Simulation summary

Compound; Space group; Method; Result
Mn₄FeGa; C2/m, #12; DFT (r2SCAN); "mean Bader charge (Mn) 0.19 e; mean Bader charge (Fe) -0.33 e; mean Bader charge (Ga) -0.43 e"
Ga₆(BO₃)₅F₃; P6₃/m, #176; DFT (r2SCAN); "mean Bader charge (Ga) 2.09 e; mean Bader charge (B) 2.43 e; mean Bader charge (O) -1.49 e; mean Bader charge (F) -0.76 e"